Relaxed structures from a DFT study of an O vacancy near the interface of Al-doped HfO2/SiO2 on Si(001)

They can include metastable forms and reference structures, such as a clean host or a free molecule. Learned potentials proposed many of the starting structures, and made any amorphous part.

A reaction's end (Al4FH5Hf30O129Si122), relaxed in HSE06:
291
Lattice="10.8885 0 0 0 10.8885 0 1.0586 -0.7859 38.2747" pbc="T T T"
O 2.976 2.8 0.165
Si 9.4 9.186 0.283
Si 1.967 1.548 0.402
Si 9.951 4.232 0.478
Si 1.219 6.484 0.531
Si 6.458 0.754 0.57
Si 7.254 6.918 0.562
Si 4.106 3.846 0.67
Si 4.811 9.924 0.657
Si 0.227 2.591 1.675
Si 0.098 8.119 1.74
Si 8.313 10.757 1.7
Si 2.868 5.416 1.85
Si 8.407 5.353 1.848
Si 5.686 8.113 1.837
Si 2.99 10.84 1.794
Si 5.637 2.568 1.859
Si 9.713 1.254 3.032
Si 7.016 3.974 3.143
Si 1.546 9.455 3.059
Si 1.532 3.961 3.151
Si 4.268 6.768 3.152
Si 9.711 6.753 3.207
Si 7.053 9.42 3.216
Si 4.256 1.284 3.261
Si 0.184 -0.083 4.435
Si 8.386 2.614 4.469
Si 0.189 5.347 4.506
Si 5.631 5.359 4.477
Si 2.888 8.113 4.485
Si 5.647 10.785 4.542
Si 2.883 2.65 4.56
Si 8.361 8.067 4.587
Si 1.554 6.717 5.847
Si 1.514 1.263 5.866
Si 7.012 1.281 5.856
Si 4.274 4.016 5.86
Si 9.708 3.989 5.862
Si 6.969 6.699 5.893
Si 4.252 9.439 5.882
Si 9.742 9.455 5.856
Si 2.884 -0.087 7.234
Si 8.362 -0.087 7.202
Si 5.63 2.64 7.202
Si 11.056 2.628 7.231
Si 8.339 5.336 7.237
Si 2.916 5.368 7.209
Si 5.602 8.066 7.24
Si 11.073 8.07 7.205
Si 4.266 1.286 8.575
Si 9.692 1.26 8.582
Si 1.556 4.001 8.562
Si 6.969 3.981 8.591
Si 4.245 6.705 8.601
Si 9.704 6.725 8.583
Si 1.516 9.422 8.578
Si 6.989 9.453 8.561
Si 5.637 -0.074 9.93
Si 11.028 -0.12 9.935
Si 2.897 2.636 9.938
Si 8.315 2.597 9.93
Si 5.609 5.341 9.949
Si 11.091 5.362 9.921
Si 2.87 8.068 9.93
Si 8.325 8.094 9.937
Si 9.71 3.965 11.209
Si 4.247 9.438 11.233
Si 1.52 1.234 11.253
Si 4.259 3.982 11.323
Si 1.532 6.727 11.33
Si 6.948 6.742 11.285
Si 9.655 9.449 11.346
Si 6.984 1.261 11.354
Si 8.375 5.352 12.523
Si 2.904 -0.112 12.595
Si 11.017 2.575 12.576
Si 5.538 8.097 12.642
Si 5.617 2.626 12.703
Si 2.923 5.371 12.674
Si 11.031 8.089 12.682
Si 8.293 -0.11 12.775
Si 1.511 3.95 13.867
Si 7.005 4.087 13.939
Si 4.234 1.224 14.012
Si 9.652 6.691 13.976
Si 1.555 9.433 14
Si 9.693 1.282 14.089
Si 4.244 6.728 14.105
Si 6.851 9.41 14.099
Si 2.687 2.469 15.229
Si 10.862 5.081 15.188
Si 6.152 5.872 15.216
Si 7.835 7.579 15.162
Si 0.539 0.205 15.296
Si 8.562 2.992 15.277
Si 5.185 10.487 15.447
Si 2.981 8.226 15.454
O 9.729 4.038 15.728
O 1.583 1.37 15.753
O 4.094 9.342 15.891
H 3.296 3.129 16.41
O 0.792 5.543 16.506
H 8.19 7.898 16.563
O 7.823 2.615 16.689
O 11.076 10.369 16.715
O 5.949 5.452 16.787
O 2.286 7.631 16.827
O 5.587 0.295 16.858
Si 1.188 6.673 17.572
O 9.772 1.395 17.905
O 10.722 7.489 17.926
Si 10.523 -0.011 18.134
Si 8.32 2.047 18.107
Si 5.492 5.527 18.316
Si 5.959 0.096 18.422
O 3.995 4.956 18.395
O 9.492 9.742 18.625
O 7.273 1.001 18.661
O 6.346 9.443 18.667
O 1.726 5.951 18.921
O 5.635 7.005 18.94
O 8.207 7.569 18.975
Si 9.706 8.175 18.972
O 6.373 4.551 19.232
O 0.761 0.189 19.281
O 8.5 3.186 19.276
Si 6.727 8.09 19.442
O 4.854 0.597 19.482
H 9.963 3.575 19.538
Si 2.856 4.954 19.537
F 10.832 3.837 19.802
O 2.467 3.424 19.928
Si 7.516 4.089 20.224
O 10.371 8.081 20.435
Si 11.447 0.682 20.828
O 8.431 5.326 20.766
O 3.442 5.596 20.912
O 9.797 1.002 20.968
O 6.69 8.268 21.041
Si 2.02 2.551 21.247
O 7.039 0.239 21.288
Hf 5.022 0.757 21.453
O 6.86 3.273 21.456
Si 8.514 0.529 21.82
O 0.813 10.317 21.86
O 3.421 2.048 22.009
Si 9.006 5.818 22.189
O 1.985 7.945 22.176
Hf 10.901 8.52 22.235
O 4.022 10.195 22.188
O 1.256 3.436 22.331
O 10.606 5.784 22.437
Al 7.568 8.661 22.454
O 8.95 9.924 22.522
Hf 3.136 6.471 22.603
O 8.806 7.393 22.612
O 8.305 1.451 23.159
O 8.218 4.857 23.254
O 5.558 1.489 23.357
Hf 6.916 2.985 23.448
Al 11.503 4.602 23.384
O 4.327 7.75 23.435
Hf 2.91 9.458 23.582
O 1.975 5.633 24.015
O 6.959 9.058 24.057
O 0.793 8.769 24.214
Hf 3.839 2.084 24.398
O 5.155 3.785 24.352
O 2.611 0.403 24.559
O 10.418 3.914 24.6
Hf 8.632 -0.177 24.654
O 10.377 0.72 24.688
O 2.239 3.239 24.932
Hf 5.593 7.979 25.216
Hf 8.738 5.188 25.259
O 6.942 6.238 25.263
O 7.583 3.482 25.375
O 3.959 9.327 25.369
Hf 11.288 2.235 25.465
O 4.308 6.281 25.716
O 10.239 6.368 25.71
O 7.614 0.913 25.813
Hf 2.5 5.126 26.019
Hf 11.05 8.204 26.027
O 9.325 9.373 26.012
Hf 5.698 4.779 26.127
O 4.323 1.483 26.294
Hf 2.989 -0.137 26.665
O 1.525 1.407 26.91
O 3.924 4.096 26.979
O 1.561 6.781 26.956
O 6.318 8.54 27.008
O 0.987 4.269 27.134
O 1.493 9.34 27.092
Hf 8.093 2.278 27.17
O 10.086 2.322 27.154
O 8.7 4.737 27.331
O 6.291 3.271 27.551
O 10.01 7.697 27.835
O 6.144 5.901 27.87
Hf 10.465 5.687 27.984
Hf 8.729 9.303 28.017
O 3.879 9.094 28.195
O 7.975 0.393 28.305
Hf 4.447 2.454 28.282
O 3.187 0.775 28.532
Hf 0.978 2.614 28.526
Hf 2.092 7.99 28.614
Hf 5.639 7.713 28.722
O 3.652 6.65 29.01
O 10.229 10.009 29.053
O 2.765 3.336 29.189
Hf 7.122 4.74 29.162
O 7.661 8.284 29.335
O 7.972 2.849 29.406
O 5.466 0.967 29.465
O 10.837 4.113 29.464
O 11.692 6.592 29.573
O 5.232 3.931 29.787
O 8.943 5.79 29.763
Hf 3.899 -0.539 29.886
Hf 7.428 1.088 30.064
O 1.91 9.491 30.082
Hf 3.601 5.036 30.182
O 0.841 1.514 30.298
O 6.477 6.344 30.428
O 5.082 8.712 30.471
Hf 10.972 -0.416 30.749
Al 8.108 7.119 30.727
Hf 10.95 5.379 31.031
O 8.931 0.193 31.128
O 1.982 4.876 31.444
O 3.84 -0.036 31.777
O 6.58 0.347 31.82
O 4.057 6.153 31.786
Al 1.23 2.21 31.913
O 9.497 6.644 32.03
O 7.507 8.262 31.998
Hf 5.457 7.627 32.244
O 10.119 9.185 32.227
O 10.891 3.482 32.348
O 0.952 7.089 32.522
Si 5.167 0.033 32.649
O 11.476 0.672 32.635
O 2.761 2.494 32.653
Hf 7.977 10.044 32.74
Si 10.401 7.723 32.896
O 7.289 3.458 33.161
Hf 2.57 6.035 33.235
O 6.283 6.058 33.21
O 5.693 9.498 33.215
O 3.55 8 33.372
O 5.119 1.392 33.495
O 4.698 3.933 33.54
O 9.177 1.437 33.608
Si 3.949 2.496 33.723
Si 6.197 4.568 33.758
Si 10.704 0.957 34.039
Si 10.964 3.74 34.015
Si 8.312 2.738 34.22
O 1.064 4.948 34.191
O 10.127 8.001 34.489
O 11.426 2.279 34.636
O 9.435 3.871 34.561
O 3.514 -0.449 34.68
O 7.623 -0.444 34.674
Si 3.224 8.854 34.725
O 10.689 -0.33 34.993
O 3.468 5.862 35.002
O 1.639 8.646 34.987
O 3.515 2.113 35.25
O 6.604 4.591 35.308
O 7.523 2.065 35.446
Si 11.029 9.018 35.435
Si 7.094 0.537 35.847
Si 3.899 0.641 35.849
O 4.034 8.208 35.96
O 5.487 0.488 36.155
Si 3.893 6.629 36.333
Si 6.363 4.95 36.838
O 5.294 6.144 36.963
O 10.854 8.89 37.026
O 2.929 0.253 37.105
O 7.843 0.226 37.248
H 10.354 2.9 37.538
O 7.744 5.423 37.491
O 2.791 6.492 37.492
H 5.585 8.82 37.518
O 5.841 3.634 37.588
O 1.238 4.556 38.271
O 9.371 7.23 38.267

A reaction's end (Al4FH5Hf30O129Si122), relaxed in HSE06:
291
Lattice="10.8885 0 0 0 10.8885 0 1.0586 -0.7859 38.2747" pbc="T T T"
O 0.209 5.367 -0.001
O 3.003 2.815 0.147
Si 9.414 9.205 0.281
Si 1.985 1.575 0.41
Si 9.982 4.257 0.478
Si 1.244 6.51 0.541
Si 7.266 6.934 0.545
Si 6.47 0.773 0.566
Si 4.125 3.864 0.67
Si 4.827 9.943 0.658
Si 0.259 2.625 1.684
Si 0.125 8.153 1.736
Si 8.341 10.791 1.688
Si 3.018 -0.016 1.797
Si 2.9 5.442 1.849
Si 8.431 5.38 1.835
Si 5.716 8.137 1.833
Si 5.667 2.595 1.853
Si 9.746 1.284 3.028
Si 7.051 4.003 3.135
Si 4.304 6.795 3.148
Si 1.578 9.488 3.056
Si 1.569 3.996 3.155
Si 9.74 6.785 3.195
Si 7.088 9.452 3.205
Si 4.292 1.317 3.26
Si 0.229 -0.041 4.433
Si 5.696 -0.062 4.534
Si 8.432 2.655 4.461
Si 0.232 5.393 4.498
Si 5.681 5.398 4.47
Si 2.934 8.156 4.475
Si 2.933 2.693 4.558
Si 8.407 8.111 4.577
Si 7.064 1.324 5.846
Si 1.605 6.765 5.836
Si 1.566 1.308 5.861
Si 9.759 4.034 5.852
Si 4.33 4.06 5.855
Si 7.022 6.744 5.883
Si 4.304 9.482 5.87
Si 9.791 9.497 5.851
Si 2.95 -0.034 7.223
Si 8.423 -0.032 7.193
Si 0.231 2.686 7.221
Si 5.695 2.691 7.194
Si 2.982 5.429 7.194
Si 8.404 5.392 7.227
Si 0.248 8.123 7.197
Si 5.665 8.121 7.228
Si 1.626 4.067 8.544
Si 7.051 9.511 8.55
Si 4.336 1.339 8.567
Si 9.762 1.315 8.57
Si 7.041 4.035 8.577
Si 4.316 6.764 8.59
Si 9.776 6.777 8.576
Si 1.585 9.479 8.566
Si 11.111 -0.052 9.922
Si 5.714 -0.011 9.929
Si 2.973 2.71 9.914
Si 8.401 2.665 9.917
Si 0.289 5.426 9.918
Si 5.692 5.406 9.931
Si 2.949 8.136 9.916
Si 8.407 8.165 9.916
Si 1.599 1.323 11.232
Si 9.811 4.016 11.204
Si 4.314 9.508 11.23
Si 7.079 1.331 11.34
Si 4.342 4.047 11.298
Si 1.621 6.803 11.324
Si 7.046 6.805 11.256
Si 9.741 9.518 11.327
Si 8.497 5.433 12.491
Si 2.984 0.004 12.577
Si 11.108 2.63 12.599
Si 5.638 8.161 12.602
Si 5.715 2.706 12.675
Si 3.015 5.435 12.654
Si 11.126 8.18 12.671
Si 8.413 -0.019 12.764
Si 1.613 4.017 13.868
Si 7.133 4.157 13.883
Si 4.344 1.314 13.998
Si 9.777 6.76 13.964
Si 6.964 9.49 14.031
Si 1.609 9.586 13.977
Si 9.799 1.342 14.15
Si 4.359 6.784 14.064
Si 6.316 5.956 15.135
Si 7.956 7.682 15.102
Si 2.809 2.558 15.233
Si 10.975 5.145 15.204
Si 8.652 3.075 15.284
Si 3.087 8.355 15.28
Si 0.641 0.297 15.443
Si 5.321 10.555 15.387
O 9.831 4.112 15.743
O 1.71 1.472 15.793
O 4.215 9.418 15.78
H 3.436 3.236 16.394
O 0.93 5.615 16.515
H 8.265 7.997 16.515
O 2.273 7.85 16.599
O 7.861 2.698 16.656
O 6.312 5.501 16.712
O 5.739 0.268 16.826
O 11.247 -0.32 16.943
Si 1.252 6.909 17.416
O 10.72 7.607 17.731
O 9.533 1.279 17.975
Si 8.213 2.174 18.14
O 4.148 5.417 18.068
Si 5.706 5.782 18.162
Si 10.54 0.094 18.33
Si 5.945 0.172 18.433
O 5.785 7.315 18.637
O 6.954 1.399 18.734
O 1.922 6.516 18.827
O 6.731 9.693 18.774
O 9.768 9.704 18.929
O 8.316 7.603 18.965
Si 9.847 8.091 18.995
O 8.51 3.335 19.224
O 4.631 0.341 19.34
O 6.408 4.859 19.268
Si 3.104 5.52 19.283
Si 6.874 8.226 19.397
O 2.525 4.04 19.494
O 0.586 0.559 19.607
Si 7.542 4.201 20.176
O 10.523 7.594 20.366
H 0.673 2.948 20.568
O 3.783 5.992 20.68
Si 2.066 3.285 20.836
O 8.542 5.331 20.796
O 9.288 0.916 20.988
O 6.696 8.2 21.001
Si 10.843 0.429 21.099
O 3.114 2.132 21.21
O 6.537 0.424 21.262
Hf 4.521 0.728 21.296
O 6.8 3.418 21.395
O 11.083 9.889 21.767
Si 7.986 0.527 21.856
O 2.017 4.367 22.112
F 0.616 1.405 22.176
O 2.039 7.687 22.197
Hf 10.959 7.998 22.208
O 3.658 10.133 22.192
Si 9.018 5.717 22.262
Hf 3.195 6.184 22.528
Al 7.459 8.482 22.499
O 8.418 9.975 22.543
O 10.612 5.65 22.609
O 8.84 7.33 22.633
O 7.9 1.426 23.229
O 5.027 1.675 23.246
Hf 6.625 3.033 23.328
O 8.11 4.825 23.27
Al 0.849 4.451 23.531
O 4.27 7.518 23.559
Hf 2.881 9.217 23.693
O 6.843 8.819 24.118
O 0.827 8.611 24.226
O 4.999 3.926 24.294
O 1.97 5.682 24.263
O 1.897 3.081 24.489
O 10.34 3.78 24.512
Hf 8.423 -0.289 24.625
O 10.179 0.569 24.613
O 2.649 0.282 24.662
Hf 3.708 2.137 24.742
O 7.39 3.384 25.336
Hf 8.691 5.019 25.25
O 6.877 6.11 25.321
Hf 5.537 7.834 25.316
Hf 11.121 2.066 25.37
O 3.925 9.167 25.477
O 10.135 6.275 25.729
O 7.473 0.79 25.863
O 4.257 6.23 26.01
Hf 10.928 8.145 26.02
O 9.206 9.278 25.976
Hf 5.65 4.664 26.146
Hf 2.445 5.229 26.128
O 4.377 1.243 26.449
O 3.772 3.707 26.588
Hf 2.929 -0.27 26.695
O 1.554 1.462 26.774
O 1.429 6.763 27.03
O 10.002 2.193 27.113
O 0.9 4.237 27.095
O 6.337 8.469 27.099
O 1.368 9.284 27.119
Hf 7.985 2.175 27.162
O 8.618 4.592 27.323
O 6.182 3.186 27.579
O 9.849 7.614 27.818
O 6.054 5.792 27.919
Hf 10.354 5.624 27.976
Hf 8.558 9.195 27.985
O 3.781 9.026 28.233
O 7.856 0.309 28.322
Hf 4.354 2.325 28.308
Hf 0.92 2.572 28.447
O 3.002 0.72 28.591
Hf 1.977 7.946 28.668
Hf 5.569 7.62 28.776
O 3.533 6.553 29.026
O 10.083 9.921 29.04
O 2.71 3.356 29.083
Hf 7.034 4.641 29.202
O 7.89 2.758 29.409
O 10.783 4.062 29.434
O 7.572 8.203 29.391
O 5.338 0.879 29.48
O 11.552 6.57 29.586
O 5.153 3.824 29.824
O 8.839 5.695 29.784
Hf 3.785 -0.601 29.917
Hf 7.328 1.01 30.071
O 1.798 9.441 30.109
Hf 3.545 4.967 30.231
O 11.64 1.488 30.252
O 6.379 6.267 30.451
O 4.978 8.636 30.497
Hf 10.848 -0.446 30.707
Al 8.02 7.041 30.762
Hf 10.861 5.319 31.02
O 8.839 0.159 31.136
O 1.901 4.836 31.43
O 3.75 -0.113 31.808
O 6.488 0.261 31.817
O 3.982 6.101 31.822
Al 1.16 2.167 31.875
O 9.419 6.594 32.033
O 7.421 8.202 32.026
O 10.027 9.143 32.213
O 10.827 3.44 32.335
Hf 5.373 7.586 32.28
O 11.763 7.049 32.515
O 11.406 0.635 32.597
O 2.703 2.461 32.613
Si 5.083 -0.027 32.67
Hf 7.904 9.987 32.748
Si 10.326 7.686 32.887
O 7.234 3.424 33.139
Hf 2.49 6.011 33.249
O 6.222 6.019 33.219
O 5.617 9.451 33.257
O 3.475 7.98 33.36
O 5.052 1.359 33.471
O 4.644 3.896 33.541
O 9.117 1.404 33.591
Si 3.883 2.463 33.7
Si 6.145 4.527 33.757
Si 10.645 0.918 34.008
Si 10.91 3.693 34.003
Si 8.256 2.705 34.2
O 1.013 4.897 34.191
O 9.382 3.834 34.546
O 10.072 7.969 34.483
O 11.375 2.233 34.612
O 3.441 -0.46 34.68
O 7.573 -0.481 34.675
Si 3.171 8.839 34.716
O 10.637 -0.367 34.959
O 3.416 5.856 35.001
O 1.591 8.605 34.979
O 3.453 2.091 35.23
O 6.591 4.555 35.297
O 7.463 2.036 35.422
Si 10.982 8.99 35.42
Si 7.047 0.513 35.84
Si 3.849 0.629 35.845
O 4.016 8.207 35.931
O 5.439 0.466 36.136
Si 3.883 6.63 36.316
Si 6.374 4.961 36.82
O 5.298 6.151 36.913
O 10.835 8.898 37.013
O 2.903 0.263 37.121
O 7.815 0.225 37.233
H 10.393 2.917 37.536
O 7.752 5.461 37.461
O 2.811 6.516 37.5
H 5.594 8.837 37.52
O 5.868 3.657 37.596
O 9.391 7.244 38.268
